polar orthorhombic hafnium(IV) oxide (Pca2₁, #29), V(O)-C(O) pair, charge +1, spin 1/2, on the O site with 4 Hf at a mean 2.18 Å and the O site with 4 Hf at a mean 2.18 Å, about C1 symmetry, nucleus: Hf with 6 O at 2.06 to 2.34 Å and 1 C at 2.44 Å, 2.44 Å from the atom with the most spin
functional: HSE06
remark: this charge is never the stable one; the electron may be partly the host's own
atomic spin population (Voronoi partitioning): 0.040 electrons
s-orbital spin population in the atom's PAW sphere: 0.001 electrons
p-projected spin magnetization within the atom's PAW sphere: 0.004 electrons
d contribution to the site's PAW-sphere spin magnetisation: 0.026 electrons